With DFT-HSE06, we obtain for La2AgAuO4 (P-1) (1 + 1 superlattice) an average bond length from Ag to its 2 closest atoms of 2.186 Å.
With DFT-HSE06, we obtain for AgAuC4Rb2 (Pmmm) (1 + 1 superlattice) an average bond length from Ag to its 2 closest atoms of 2.020 Å.